First-principles data

Formula & Space group & System & Theory & Remark & Formation energy [eV] \\
\hline
Cu & - & neutral copper self-interstitial (Cu$_\text{i}$), 27-site supercell, all Δμ = 0 relative to the elemental phases & GFN1-xTB (tight binding) & - & 2.25 \\
IrO$_2$ & Cmmm & neutral vacancy on the iridium sublattice (V$_\text{Ir}$) (site 2 of 2), biaxially strained by +1% in the (110) plane, supercell of 24 atoms, oxygen-rich & DFT-PBE & doubtful: it includes the strain energy of another functional's geometry & 0.84 \\
In$_2$AlP$_3$ & P$\bar{3}$m1 & neutral vacancy on the phosphorus sublattice (V$_\text{P}$) (next to 3 Al and 3 In), 24-site supercell, all Δμ = 0 relative to the elemental phases & PET-MAD-S 1.6 (machine-learned potential) & - & 0.19 \\
HfZrS$_4$ & P$\bar{3}$m1 & neutral vacancy on the sulfur sublattice (V$_\text{S}$) (next to 3 Hf), +1.5% biaxial (0001) strain, 24-atom supercell, elemental reference states & PBE+D3(BJ) & - & 4.38 \\
BeCdSi$_2$P$_4$ & I$\bar{4}$ & neutral silicon on the beryllium site (Si$_\text{Be}$), 32-site supercell, all Δμ = 0 relative to the elemental phases & WC & doubtful: it includes the strain energy of another functional's geometry & 1.88 \\
Ga$_3$AlO$_6$ & Cm & neutral vacancy on the aluminum sublattice (V$_\text{Al}$), 40-site supercell, all Δμ = 0 relative to the elemental phases & SevenNet-l3i5 (machine-learned potential) & - & 12.02 \\
SiGe$_5$N$_8$ & Pm & neutral vacancy on the nitrogen sublattice (V$_\text{N}$) (site 7 of 8), 28-site supercell, all Δμ = 0 relative to the elemental phases & rSCAN & doubtful: it includes the strain energy of another functional's geometry & 4.81 \\
GaAl2N3 & P-3m1 & neutral Al-on-N antisite (next to 6 Al), 24-atom cell, from the pure elements & DFT-r2SCAN & - & 15.63 \\
Sn$_2$Si$_4$C$_3$Ge$_3$ & P3m1 & neutral vacancy on the carbon sublattice (V$_\text{C}$) (site 2 of 3), 36-site supercell, all Δμ = 0 relative to the elemental phases & DFT-PBEsol & - & -0.10 \\
Sn$_2$Ge$_2$SSe$_3$ & R3m & neutral tin on the sulfur site (Sn$_\text{S}$), 32-site supercell, all Δμ = 0 relative to the elemental phases & DFT-PBE & - & 2.00 \\
Sc$_3$InN$_4$ & Pm$\bar{3}$m & neutral vacancy on the nitrogen sublattice (V$_\text{N}$) (next to 6 Sc), 32-site supercell, all Δμ = 0 relative to the elemental phases & DFT-PBE & doubtful: it includes the strain energy of another functional's geometry & 3.99 \\
V$_2$NbN$_3$ & P$\bar{6}$m2 & neutral vacancy on the niobium sublattice (v$_\text{Nb}$), 24-site supercell, all Δμ = 0 relative to the elemental phases & DFT (LDA) & doubtful: it includes the strain energy of another functional's geometry & 4.38 \\